Computed values

According to r2SCAN, a defect pair of an Al monovacancy and Si at the Al position in α-aluminium oxide (charge +1, C3 symmetry) (remark: the ground state's spin is unsure) has a mean Si–O distance (defect Si to 3 O neighbours) of 1.767 Å and a total magnetic moment (spin contribution) of 3 Bohr magnetons.